loss of one N atom from adsorbed HCN to the surface, forming CH* and N*, on Si-terminated TiSi2 (C54) (111) was studied in RPBE//rev-vdW-DF2, where its barrier height from the adsorbed reactant to the transition state equals 1.07 eV and its transition-state energy relative to the gas-phase reactant equals 0.32 eV.
Si on Ga's site next to a vacancy of Zn in InGaZnO4 (P2/m) (Ga and Zn ordered in rows, charge 0, spin 1/2, about C1 symmetry, nucleus: Zn with 4 O at 1.97 to 1.99 Å, 1.99 Å from the atom with the most spin) was studied in DFT-HSE06 (remark: this charge is never the stable one; the isotropic part lacks core polarization), where its ⁶⁷Zn HFC tensor eigenvalue of least magnitude equals -14.5 MHz, its ⁶⁷Zn principal hyperfine coupling constant (intermediate in magnitude) equals -14.8 MHz and its ⁶⁷Zn HFC tensor eigenvalue of greatest magnitude equals -18.0 MHz.
an isolated pair of neutral S and As atoms (lowest electronic state found, head-on collision, by centre-of-mass energy) was studied in scalar-relativistic CCSD(T) (remark: not checked against measurements), where its distance of closest approach at 1 eV equals 1.606 Å, its distance of closest approach at 3 eV equals 1.549 Å, its distance of closest approach at 10 eV equals 1.423 Å, its distance of closest approach at 30 eV equals 1.238 Å, its distance of closest approach at 100 eV equals 0.970 Å and its distance of closest approach at 300 eV equals 0.722 Å.
the gas-phase dissociative ionization e⁻ + GaCl2(OtBu) → GaCl(OtBu) + Cl⁺ + 2 e⁻ was studied in r²SCAN-D4//ωB97X-D3(BJ) (remark: not checked against measurements), where its thermodynamic energy threshold E_thr at 0 K equals 17.15 eV.
polar orthorhombic Hf0.5Zr0.5O2 (space group 29) with a cation-site Ge fraction of 6.25% ((111) film at 0% biaxial strain, one quasi-random Hf15Zr15Ge2O64 cell, single domain, axis 1 the long one and 3 along the polarization as counted from fluorite) was studied in DFT (LDA) (remark: not checked against measurements), where its elastic constant C11 equals 360 GPa, its elastic constant C22 equals 391 GPa, its elastic constant C33 equals 389 GPa, its elastic constant C23 equals 138 GPa, its elastic constant C13 equals 118 GPa and its elastic constant C12 equals 145 GPa.
the surface reaction Mo(NH)F5(ads) → Mo(HF)NF4(ads) on Mo/N-terminated β-Mo2N(001) was studied in harmonic transition-state theory on r²SCAN+rVV10//rev-vdW-DF2 (remark: the same calculation in rev-vdW-DF2 missed its lab check on barriers; may include the slab's own magnetism; a lower path, on which other bonds change too, may exist), where its lg(k_fwd/s⁻¹) at 200 °C equals -0.9, its lg(k_fwd/s⁻¹) at 300 °C equals 1.5, its lg(k_fwd/s⁻¹) at 400 °C equals 3.2 and its log10 of the reverse rate constant in s⁻¹ at 300 °C equals 7.3.
Within transition-state theory on rev-vdW-DF2//r²SCAN+rVV10, the reaction [C4H11O3P]* + Ru(tmm)(CO)3 → [C4H11O3P]Ru(tmm)(CO)2* + CO (Ru(tmm)(CO)3 = tricarbonyl(trimethylenemethane)ruthenium) at a full inhibitor layer of butylphosphonic acid (bound by BuPO3H2 + OH* → PC4H10O3* + H2O; 3.4 per nm²) on a-TiO2 with an OH site density of 4.1 sites/nm² (1.46 nm² cell, gas at 10 Pa) (remark: not checked against measurements; an unconfirmed saddle; one patch of a glass that a learned potential made; the separated products may be too high; with estimated vibrations) is found to have a log10 of the net turnover frequency in s⁻¹ at 150 °C, neglecting competing reactions of -14.6, a log10 of the net turnover frequency in s⁻¹ at 250 °C, neglecting competing reactions of -12.0 and a log10 of the net turnover frequency in s⁻¹ at 350 °C, neglecting competing reactions of -10.2.
CoCp2 adsorbed on bare W(110) (coverage 0.88 per nm², intact) was studied in r²SCAN+rVV10 (remark: partly dissociated, with a bond stretched by over 18%), where its slab deformation energy equals 0.67 eV, its adsorbate strain energy (distortion/interaction analysis) equals 6.49 eV, its interaction energy between the deformed adsorbate and the deformed surface equals -11.03 eV and its non-local dispersion part of the adsorption energy equals -1.15 eV.
Within rev-vdW-DF2, a 5-layer stack of BN in Ab Bc Ab Ba Ab stacking (sites lettered from the bottom, anions in capitals) (remark: not checked against measurements) is found to have a computed bandgap energy of 4.26 eV.
Within DFT-HSE06, In-deficient site (V_In) with added H close to the a-HfO2/a-In3GaZn2O8 interface (3.2 Å into the amorphous In3GaZn2O8 from interface 1) (remark: one site in one model; this method missed its lab check) is found to have an A_iso(17O) of the atom with the highest spin population, q = +2 of -40.6 MHz.
a 4-atom Sn cluster on the bare AlN(10-10) surface (lowest form found, unreacted with the surface) was studied in DFT-PBEsol (remark: the same calculation in r2SCAN+rVV10 missed its lab check; the program warned about an electronic state), where its per-atom atomisation energy of the adsorbed cluster into gas-phase atoms, leaving the clean slab equals 3.58 eV.
Within DFT-r2SCAN, an O atom (bonded to 3 Ga at 1.89 to 1.93 Å) in non-crystalline Ga2O3 (defect-free, quenched sample 3) (remark: such values missed their lab check; a learned potential made the glass) is found to have a ¹⁷O quadrupole coupling constant (C_Q) of 6.10 MHz and an asymmetry parameter of the nuclear quadrupole interaction of 0.27.
the exit-channel complex of the gas-phase GeCl4 + Al(C2H5)3 → GeCl3CH2CH3 + Al(C2H5)2Cl ligand exchange (singlet) was studied in PW6B95-D3(BJ)//ωB97X-D3(BJ) (remark: not checked against measurements), where its 298 K enthalpy referenced to the isolated reactants equals -183.3 kJ mol⁻¹.
Within rev-vdW-DF2, splitting of chemisorbed Ti(CH3)2 into adsorbed Ti(CH2)(CH3) and a hydrogen adatom on Al-terminated Al3Ti(110) (remark: this method missed its lab check; the barrier may be too low, as DFT didn't follow the whole path) is found to have a barrier height from the adsorbed reactant to the transition state of 0.75 eV.
The reaction 2 As (top layer) → As2(g) + a dimer vacancy (desorption of a group V dimer) at the two atoms of one dimer (bare As and bare As) on bare (001) face of InAs with the β-type centered (4×4) reconstruction (the dimer is the middle one of its block, 1.48 nm² cell) was studied in r²SCAN+rVV10 (remark: not checked against measurements; for the first to leave a perfect terrace), where its reaction energy to the separated products equals 3.68 eV.
the gas-phase dissociative ionization e⁻ + SnCl3(OiPr) → SnCl3 + OiPr⁺ (rearranged) + 2 e⁻ was studied in B2GP-PLYP-D3(BJ)//ωB97X-D3(BJ) (remark: not checked against measurements), where its thermodynamic energy threshold E_thr at 0 K equals 8.82 eV.
Within RPBE//rev-vdW-DF2, the SiHN(CH3)2* → N(CH3)2* + SiH* reaction on silicon-terminated PtSi(011) (axes b < a < c) (remark: not checked against measurements) is found to have a reaction energy at infinite separation of the adsorbed species of -0.05 eV.
a cluster of 4 Fe atoms on a MoS2 monolayer (unreacted with the surface) was studied in HSE06+D3(BJ)//r²SCAN+rVV10 (remark: the same calculation in r2SCAN+rVV10 missed its lab check; the flat form isn't level), where its energy of the heaped or upright form less the flat-lying form equals -0.24 eV.
missing O atom near the interface of amorphous SiO2 with amorphous InGaZnO4 (1.2 Å into the amorphous InGaZnO4 from interface 2, at a site bonded to 3 In, Fermi level at the VBM of amorphous InGaZnO4, against O2 molecules) was studied in DFT-r2SCAN (remark: one site in one model; an unsure charge correction; not checked against measurements), where its E_f (q = -1) equals 6.05 eV.
single Li atom on suspended pristine graphene, 4% biaxial tension applied was studied in HSE06+rVV10 on r²SCAN+rVV10 geometries (remark: not checked against measurements), where its through-sheet diffusion barrier from where the atom lands equals 5.82 eV.
Ta5Ge3B (P63/mcm) (r2SCAN structure) was studied in HSE06 + Boltzmann transport with a constant mean free path (remark: the same calculation in r2SCAN missed its lab check), where its apparent Hall density at T = 295 K based on the magnitude of the average RH equals 15.9 ×10²² cm⁻³ and its μH/λ at 295 K (mean free path λ in nm) equals 0.238 cm² V⁻¹ s⁻¹.
Mn_Ge in diamond-cubic Ge (net spin 4 μB at charge -1 and 5 μB at charge -2) was studied in HISS (remark: such barriers missed their lab check, and real ones can be far lower), where its classical barrier for electron capture at charge state -1 (configuration-coordinate diagram) equals 0.70 eV, its Marcus-theory energy barrier to electron capture, initial charge -1 equals 0.94 eV and its Marcus-theory energy barrier to hole capture, initial charge -2 equals 0.45 eV.
Within r²SCAN+rVV10, the coherent interface of Al(111) with Ti-terminated TiN(111) (matched at 1:1 surface cells, rotated by 0°, TiN strained by -5.6% and -5.6%) (remark: not checked against measurements; an idealized interface; the partner is strained, as a thick film wouldn't be) is found to have a work of separation for cleavage within the Al, with its interfacial layer left attached of 2.26 J/m^2.
A Ga atom (neighbours O at 1.85, 1.88, 1.88 and 1.94 Å; nearest metal Ga at 2.89 Å; 2.43 Å from the defect) at interstitial H (charge 0; as H on metal; nearest metals Zn at 1.8 Å, Ga at 2.4 Å, Ga at 2.6 Å, Ga at 3.1 Å and Ga at 3.3 Å) in amorphous multicomponent oxide with In, Ga and Zn cations in a mole ratio of 1:3:2 was studied in DFT-r2SCAN (remark: a learned potential made the glass; this form is never the stable one in HSE06), where its l = 0 component of the spin population in the atom's PAW augmentation sphere equals -0.002 electrons, its np↑ − np↓ within the atomic PAW sphere equals -0.001 electrons and its d-orbital spin population in the atom's PAW sphere equals 0.003 electrons.
the reaction Ni(tmeda)Cl2* + BH2* → Ni(tmeda)Cl* + BH2Cl* on Ni(111) (tmeda: tetramethylethylenediamine) was studied in RPBE//rev-vdW-DF2 (remark: this method puts whole depositions too far uphill), where its reaction energy at infinite separation of the adsorbed species equals -0.70 eV.
polar orthorhombic HfO2 (space group 29) with a cation-site Ce fraction of 9.38% (stress-free, one quasi-random Hf29Ce3O64 cell, uniform polarization reversal with the polar and spacer layers swapping roles) was studied in DFT-r2SCAN (remark: the same calculation in r2SCAN+rVV10 missed its lab check; another path to the same state is lower; real films switch at far lower fields), where its intrinsic coercive field from max. dE/dP along the path, forward switching equals 13.7 MV/cm and its intrinsic switching field from the maximum slope of the energy path, backward equals 13.2 MV/cm.
A full inhibitor layer of HCOOH (bound by HCOOH + OH* → CHO2* + H2O) on a-HfO2 with an OH site density of 6.7 sites/nm² (1.19 nm² cell, 6.7 molecules per nm²) was studied in r²SCAN+rVV10 (remark: this method missed its lab check on layers' densities and losses; one patch of a glass that a learned potential made), where its mean reaction energy per molecule equals -0.36 eV and its ΔEr of re-attaching the weakest-held molecule equals 0.20 eV.
hydroxylated cubic bixbyite In2O3(111) (initial bridging OH density 3.4 nm⁻²) at an adsorbed HF coverage of 2.3 nm⁻² (1.78 nm² cell) was studied in r²SCAN+rVV10 (remark: a rebuilt layer, which a real surface needn't reach; from a provisional projection), where its mean ICOHP of the intact O–In back bonds before modification, for surface O bonded to 1 H of the added atoms equals -3.93 eV and its average O-In back-bond ICOHP after surface modification (unbroken bonds, surface O with 1 added H) equals -3.01 eV.
The etch step (*O)SiF3 + HF(g) → *OH + SiF4(g) (HF breaking the last Si-O back bond, with a neighbouring group of the surface as the proton's relay; once the site has reacted with 2 HF) on amorphous SiO2 with a surface concentration of 1.4 free –OH sites/nm² (at the Si that starts bonded to F at 1.56, F at 1.57, F at 1.58 and O at 1.59 Å, whose 1.59 Å bond breaks, 1.45 nm² cell) was studied in transition-state theory on rev-vdW-DF2//r²SCAN+rVV10 (remark: r2SCAN+rVV10 missed its lab check on barriers; a lower path may exist; one patch of a glass that a learned potential made; one site of one small amorphous model; the surface is metastable, as it has a lower form), where its common logarithm of the rate in s⁻¹ per empty site for crossing the barrier from the gas at 1 Torr and 25 °C equals -20.9, its common logarithm of the rate in s⁻¹ per empty site for crossing the barrier from the gas at 1 Torr and 250 °C equals -11.0, its common logarithm of the rate in s⁻¹ per empty site for crossing the barrier from the gas at 1 Torr and 600 °C equals -5.7, its common logarithm of the rate coefficient in s⁻¹ for crossing the barrier from the adsorbed state at 25 °C equals -17.5, its common logarithm of the rate coefficient in s⁻¹ for crossing the barrier from the adsorbed state at 250 °C equals -4.9 and its common logarithm of the rate coefficient in s⁻¹ for crossing the barrier from the adsorbed state at 600 °C equals 1.9.
Within HISS, a threefold-coordinated Si atom with one dangling bond and three Si neighbours, near the interface between HfO2 and Si(001) (0.7 Å into the Si from interface 2, the lower (001) face of Si against HfO2, total charge +1, reaction: Si-H + H in a bond of the channel → bare Si + H2) (remark: one path at one site in one model; the same calculation in HSE06 missed its lab check) is found to have a barrier for the forward reaction of 1.05 eV, an ETS − EFS of 0.48 eV and a reaction energy, ΔE of 0.57 eV.
Within RPBE//rev-vdW-DF2, the reaction Rh(cod)Cp(g) + 69/2 H2O2(g) → Rh(s) + 13 CO2(g) + 43 H2O(g) (cod: 1,5-cyclooctadiene) (remark: this method missed its lab check, putting depositions too far uphill) is found to have a reaction energy (electronic) of -110.06 eV, a ΔrG at 200 °C, pi = 1 bar for every gas of -124.22 eV, a ΔrG at 300 °C, pi = 1 bar for every gas of -127.02 eV and a ΔrG at 400 °C, pi = 1 bar for every gas of -129.75 eV.
fcc Cu(100) with a thin melt-quenched Al overlayer (layer of 26 atoms per nm², mean of 2 samples, 102 Å² surface cell) was studied in PBEsol + Boltzmann transport (remark: the same calculation in r2SCAN missed its lab check; a learned potential made the layer; so thin a layer can crystallize, which makes the result depend on the cell), where its fraction of drift momentum lost in surface scattering, 1 - p (0 if specular) equals 0.363 and its slope of film resistivity versus inverse thickness per surface, thick-film limit equals 4.16 μΩ cm nm.